DFT results

## Sc2IrPd3Si4 [P-4m2], neutral Ir vacancy, 40-atom cell, from the pure elements
PET-OMat-S (machine-learned potential) results
defect formation enthalpy ΔHf: 2.40 eV

## Cr2FeGaN [P4/mmm], neutral Fe-on-Cr antisite, 30-atom cell, from the pure elements
PBEsol results
remark: doubtful
defect formation enthalpy ΔHf: 0.12 eV